First-principles data

hexagonal aluminium nitride [P63mc], WZ structure, constant hydrostatic P = 4 GPa, (0001)[1-100] shear loading, other σij relaxed, stress and strain referenced to the unsheared crystal at P; DFT-r2SCAN; interatomic distance of the most elongated Al-N neighbor pair at 17.5% applied shear strain: 1.926 Å; interatomic distance of the most elongated Al-N neighbor pair at 21% applied shear strain: 1.936 Å; interatomic distance of the most elongated Al-N neighbor pair at 24.5% applied shear strain: 1.945 Å; interatomic distance of the most elongated Al-N neighbor pair at 28% applied shear strain: 1.950 Å; interatomic distance of the most elongated Al-N neighbor pair at 31.5% applied shear strain: 1.949 Å
4H-SiC [P63mc], interstitial C, net spin 1 μB at charge -1 and 0 μB at charge -2; DFT-r2SCAN (remark: such barriers missed their lab check, and real ones can be far lower); electron capture barrier Eb (classical, CCD, initial charge state q = -1): 0.01 eV; nonradiative electron capture barrier in the Marcus approximation, charge state -1 before capture: 0.01 eV; Eb (Marcus), hole capture, q = -2: 2.29 eV
β-Si3N4(0001) (6.0 NH2/nm², 6.0 NH/nm²), C atom (in C5H5Mg; bonded to H, 2 C and Mg; one of 2 alike) of the adsorbed product of the step N-H* + MgCp2 → N-Mg(C5H5)* + CpH, θ = 0.67 nm⁻²; PBEsol ΔSCF on r2SCAN+rVV10 geometries (remark: not checked against measurements; the product may have lower forms); C 1s binding energy minus that of C bonded to H, 2 C and Mg in gaseous MgCp2: -2.24 eV
cristobalite-like germanium(IV) selenide [I-42d], As-for-Ge substitution (As(Ge)); G0W0 from r2SCAN + r2SCAN+rVV10 relaxation energies (remark: a charge may not be stable; not converged with the cell's size; not checked against measurements); (+1/0) charge transition level above the VBM: 1.24 eV; (0/−1) charge transition level above the VBM: 1.33 eV
amorphous HfO2 with 6.7 OH per nm², reaction O-H* + HfCp2Cl2 → O-Hf(C5H5)Cl2* + CpH (HfCp2Cl2 = dichlorobis(cyclopentadienyl)hafnium), 1.19 nm² cell; optB88-vdW//r2SCAN+rVV10 (remark: r2SCAN+rVV10 missed its lab check on barriers; one patch of a glass that a learned potential made); ETS − EIS, with the adsorbed state as initial state (IS): 0.77 eV; TS energy relative to separated reactants: -0.73 eV
the reaction CH3CH2CH* → CH3CH2C* + H* on Mo(110); harmonic transition-state theory on r2SCAN+rVV10//rev-vdW-DF2 (remark: the same calculation in rev-vdW-DF2 missed its lab check on barriers); log10 of the forward rate constant in s⁻¹ at 200 °C: 12.2; log10 of the forward rate constant in s⁻¹ at 300 °C: 12.4; log10 of the forward rate constant in s⁻¹ at 400 °C: 12.6; log₁₀(k_−1/s⁻¹), reverse step, per site with θ = 1 for each reacting adsorbate, T = 300 °C: 4.4
amorphous TiO2 surface bearing 4.1 OH groups per nm², reaction [C2H3O2]* + HfCl4 → Cl* + [C2H3O2]HfCl3* at a full inhibitor layer of acetic acid (bound by AcOH + OH* → C2H3O2* + H2O; 4.1 per nm²), lateral cell area 1.46 nm², under 10 Pa of gas; transition-state theory on optB88-vdW//r2SCAN+rVV10 (remark: not checked against measurements; from a constrained structure, not a true saddle; in the adsorbed product the ligand only bridges to the surface; one patch of a glass that a learned potential made; other bonds change too; the constraint may raise the top; the product can fall back, so it assumes a further step that takes 1 s; the top lies beyond the product, and no barrier on the way was located; with estimated vibrations); log10 of the net rate per site in s⁻¹ at 150 °C, for this reaction in the absence of competing ones: 2.6
polar orthorhombic (Pca21) Hf0.5Zr0.5O2 with Ba on 3.12% of the cation sites and compensating vacancies on 1.56% of the O sites, (001) film at 0% biaxial strain, one quasi-random Zr16Hf15BaO63 cell, single domain, axis 1 the long one and 3 along the polarization as counted from fluorite; r2SCAN+rVV10 (remark: not checked against measurements); elastic stiffness constant C11: 371 GPa; elastic stiffness constant C22: 364 GPa; elastic stiffness constant C33: 366 GPa; elastic stiffness constant C23: 119 GPa; elastic stiffness constant C13: 109 GPa; elastic stiffness constant C12: 139 GPa
cubic Ga1 Li2 Pt1 [F-43m], r2SCAN-relaxed structure; r2SCAN+SOC; average carrier speed at the Fermi level: 9.75 ×10⁵ m/s
Ge(111):H, reaction H* + H* → H2(g) (recombinative desorption) at two neighbouring top atoms (Ge-H and Ge-H), 1.25 nm² supercell; r2SCAN+rVV10 (remark: this method missed its lab check on barriers); activation energy: 1.77 eV; Eb,rev referenced to the adsorbed products: 0.14 eV
Si-site Mn at the symmetric tilt grain boundary with (112) boundary plane and [1-10] tilt axis in C11b MoSi2, Γ = 1/0.82 atoms/nm²; RPBE (remark: not checked against measurements; the solute relaxes over 1 Å off that site); lowest segregation energy, referenced to a substitutional site in bulk MoSi2 (negative values favour segregation): -0.74 eV
N dangling bond bonded to three Ga, close to the interface of SiO2 on polar GaN faces, 0.8 Å into the GaN from interface 2, the N face, (000-1), of GaN against SiO2, total charge 0, reaction: N-H → bare N + H on a nearby anion; RPBE (remark: one path at one site in one model; not checked against measurements); forward activation energy: 1.25 eV; reverse reaction barrier: 0.16 eV; ΔE = E_final − E_initial: 1.09 eV
polar orthorhombic (Pca21) HfO2 with Ti on 6.25% of the cation sites, (001) film at -3% biaxial strain, one quasi-random Hf30Ti2O64 cell, uniform polarization reversal with the polar and spacer layers swapping roles; DFT-r2SCAN (remark: the same calculation in r2SCAN+rVV10 missed its lab check; real films switch at far lower fields); theoretical intrinsic coercivity from the steepest slope of the polarization-reversal path, forward: 21.4 MV/cm; intrinsic coercive field for backward switching, from the steepest slope of the energy path: 21.4 MV/cm
protonation of adsorbed acac by HCOOH* to form Hacac* and HCOO* on Ru(0001), Hacac: acetylacetone (enol), acac: acetylacetonate; r2SCAN+rVV10//rev-vdW-DF2 (remark: not checked against measurements); reaction energy E_rxn, non-interacting separate adsorbates: -0.56 eV
tetragonal As1 In2 Pt8 [P4/mmm], r2SCAN-relaxed structure; LAK; specific Sharvin conductance, (001) plane: 0.310 ×10¹⁵ S/m²; specific Sharvin conductance, (100) plane: 0.357 ×10¹⁵ S/m²; specific Sharvin conductance, (110) plane: 0.367 ×10¹⁵ S/m²; specific Sharvin conductance, (101) plane: 0.356 ×10¹⁵ S/m²; specific Sharvin conductance, (111) plane: 0.365 ×10¹⁵ S/m²
amorphous phase of In-Ga-Zn-O with 2:2:1 cation stoichiometry, O atom (bonded to 1 In and 2 Ga at 1.80 to 2.17 Å) (the lower in coupling of 2 such), sample 3, generated by quenching, no defect introduced; HSE06 on r2SCAN geometries (remark: such values missed their lab check; a learned potential made the glass; the sign means little, as η is near 1); nuclear quadrupole coupling constant C_Q of ¹⁷O: 4.42 MHz